the gas-phase reaction Sc(OtBu)3 → Sc(OH)(OtBu)2 + Me2C=CH2 by ωB97M(2)//PBE0-D3(BJ) (remark: not checked against measurements) => enthalpy change of the reaction at 298 K 72.0 kJ mol⁻¹